First-principles data

We ran ωB97M-V//ωB97X-D3(BJ) on gaseous Co(CH3NC(CH3)NCH2)(Me-amd) (Me-amd: N,N'-dimethylacetamidinate) (remark: spin-contaminated) and found that its energy of the quintet relative to the triplet is 10.0 kJ/mol and its ES − ET is 35.6 kJ mol⁻¹.